First-principles data

- TlHF2 in R-3m: PBEsol lattice constant a 4.250 Å, lattice constant c 14.77 Å, density 5.247 g/cm³, mean distance to the nearest neighbour 1.555 Å, mean distance from Tl to its 6 nearest neighbours 2.785 Å
- Cs₂ScAlTe₄ in C2, (001)-plane biaxial strain: +2%: r²SCAN lattice constant a 8.624 Å, lattice constant b 13.89 Å, lattice constant c 6.602 Å, density 3.885 g/cm³, mean distance to the nearest neighbour 3.005 Å, shortest distance from Te to its first shell of neighbours 2.640 Å
- Bi₄O₄TeS in Cmmm: r²SCAN lattice constant a 5.544 Å, lattice constant b 12.46 Å, lattice constant c 5.545 Å, density 9.189 g/cm³, mean distance to the nearest neighbour 2.526 Å
- Na₆OTe₂ in P3̄m1: r²SCAN lattice constant a 6.813 Å, lattice constant c 5.200 Å, density 3.251 g/cm³, mean distance to the nearest neighbour 2.488 Å
- GaAl₅P₅As in Cm, (001)-plane biaxial strain: +1%: r²SCAN lattice constant a 17.13 Å, lattice constant b 3.936 Å, lattice constant c 7.756 Å, density 2.837 g/cm³, mean distance to the nearest neighbour 2.382 Å, shortest distance from As to its first shell of neighbours 2.438 Å
- NbNi₂ in Cmcm, (001)-plane biaxial strain: -0.8%: r²SCAN lattice constant a 7.741 Å, lattice constant b 4.455 Å, lattice constant c 4.474 Å, density 9.053 g/cm³, mean distance to the nearest neighbour 2.525 Å, shortest distance from Ni to its first shell of neighbours 2.525 Å
- AgHg₂InTe₄ in I4̄2m: r²SCAN lattice constant a 6.544 Å, lattice constant c 12.99 Å, density 6.768 g/cm³, mean distance to the nearest neighbour 2.808 Å
- ordered Ge₀.₅Si₀.₅O₂ in I4₁md, +1% [110] uniaxial strain: r²SCAN lattice constant a 6.098 Å, lattice constant c 5.536 Å, density 5.316 g/cm³, mean distance to the nearest neighbour 1.783 Å, shortest distance from O to its first shell of neighbours 1.759 Å, longest distance from O to its first shell of neighbours 1.881 Å
- GeSn6C in P3m1, +1.2% biaxial strain in the (0001) plane: r²SCAN lattice constant a 4.331 Å, lattice constant c 14.36 Å, density 5.672 g/cm³, mean distance to the nearest neighbour 2.553 Å, shortest distance from C to its first shell of neighbours 2.209 Å, longest distance from C to its first shell of neighbours 2.209 Å
- ordered AlAs₀.₂₅Sb₀.₇₅ in P3m1: r²SCAN lattice constant a 4.272 Å, lattice constant c 14.09 Å, density 4.088 g/cm³, mean distance to the nearest neighbour 2.593 Å, shortest distance from As to its first shell of neighbours 2.478 Å, longest distance from As to its first shell of neighbours 2.570 Å
- GeH3Cl in Cmc21, at 4 GPa: HSE06+D3 lattice constant a 6.496 Å, lattice constant b 5.131 Å, lattice constant c 7.745 Å, density 2.859 g/cm³, mean distance to the nearest neighbour 1.646 Å, mean distance from the Ge site to its 3 nearest neighbours 1.505 Å
- CuInBr₄ in I4̄: r²SCAN (remark: doubtful: two programs disagree under PBEsol) lattice constant a 5.815 Å